r2SCAN+rVV10 run on V₆GePb in #200, under 6 GPa finished: density of states within about 0.2 eV of the Fermi level = 1.433 states/eV per atom
HSE06 run on Al₆N₅Sb in #146 finished: volume = 12.6 Å³ per atom
r2SCAN run on Ba₃AlO₄F in #140 finished: calculated smallest direct gap = 4.485 eV
HSE06 run on β-wolfram finished: density of states within about 0.2 eV of the Fermi level = 0.216 states/eV per atom, shear modulus (Hill average) = 155.3 GPa, Young's modulus (Hill average) = 401.8 GPa, elastic constant C11 = 663.3 GPa, elastic constant C12 = 154.2 GPa, elastic constant C44 = 110.3 GPa; vs experiment: W (Im-3m): shear modulus 152 GPa (single crystal, same in all crystal directions), Young's modulus 407 GPa (wire)
r2SCAN run on CoCu₃Pt₄ in #123 finished: magnetic moment = 0.35 μB per atom
PBEsol run on CrRhPd₆ in #123, ε_biax = -3% in the (110) plane, all other strains zero finished: calculated band gap = 0.00 eV
WC run on Mn2MoS4Se2 in P3m1 finished: magnetic moment = 0.25 μB per atom
HSE06 run on BaSr₂MgP₂O in #107 finished: calculated band gap = 2.13 eV
SCAN+rVV10 run on YIn₂AlSb₄ in #139 finished: calculated band gap = 0.00 eV
HSE06 run on TiNiAl in #194 finished: density of states within about 0.2 eV of the Fermi level = 0.455 states/eV per atom
r2SCAN+rVV10 run on C₃H₂₀N₄O₁₀ in #42 finished: electron effective mass = 0.63 electron masses
HSE06 run on Cs₂MnF₆ (caesium hexafluoromanganate(IV)) in #164 finished: onset of strong absorption (10 per μm) = 6.623 eV, reflectance at 589 nm = 5.088 %, refractive index at 589 nm = 1.583, extinction coefficient at 589 nm = 0.000, refractive index at 193 nm = 2.072, extinction coefficient at 193 nm = 0.024
rVV10 run on C2H8MgN2O4Se2 in P21/c, at 8 GPa finished: volume = 9.8 Å³ per atom
HSEsol run on Se (elemental selenium) in #15, under 2 GPa finished: calculated band gap = 1.01 eV; vs experiment: Se (grey selenium) at ambient pressure: band gap 1.8 eV (300 K)
r2SCAN run on YCoFeGe₂ in #119 finished: formation energy = -0.46 eV per atom
rMS-RPBEl run on In₂AlGaP₂As₂ in #35 (remark: doubtful: it includes the strain energy of another functional's geometry) finished: energy relative to the P2 order = 0.137 meV/atom
r2SCAN+SOC run on Nb3Ga2 in P4/mbm finished: density of states within about 0.2 eV of the Fermi level = 0.388 states/eV per atom
HISS run on PuGa2 in P6/mmm finished: magnetic moment = 1.80 μB per atom
LDA (VWN) run on Y₃Ni₂MnAl₃ in #189, UUD spin structure finished: magnetic moment = 0.09 μB per atom
PBEsol run on MgVO₃ in #63, biaxially strained by -3% in the (010) plane (remark: doubtful: two programs disagree under PBEsol) finished: extinction coefficient at 193 nm = 1.072
PET-OMat-S (machine-learned potential) run on Co₂Pt₂Ni₃ in #12 finished: shear modulus (Hill average) = 88.01 GPa, Young's modulus (Hill average) = 226.0 GPa, Poisson's ratio (Hill average) = 0.284, longitudinal speed of sound in a polycrystal = 4.703 km/s, transverse speed of sound in a polycrystal = 2.583 km/s, elastic Debye temperature = 371.3 K
MACE-MPA-0 (machine-learned potential) run on NiCu₂Sn₄ in #166, biaxially strained by -1.5% in the (0001) plane finished: volume = 19.9 Å³ per atom
SevenNet-l3i5 (machine-learned potential) run on CrPt₂Zn in #123 (remark: doubtful: it relaxed to a cell whose proportions differ from the given one's by over 8%) finished: shear modulus (Hill average) = 53.35 GPa, Young's modulus (Hill average) = 141.0 GPa, highest zone-centre vibration of the computed cell = 276.8 cm⁻¹, Poisson's ratio (Hill average) = 0.321, longitudinal speed of sound in a polycrystal = 3.730 km/s, transverse speed of sound in a polycrystal = 1.914 km/s
HSE06 run on Na₆CrFeSi₂C₂O₁₄ in #6 (remark: not the ground state) finished: volume = 11.6 Å³ per atom